Calculated properties

compound, symmetry, functional, atomic volume [Å³ per atom]
La3Si2O, C2/c, DFT (r2SCAN), 25
Bi3TeS2, P-3m1, vdW-DF-cx, 29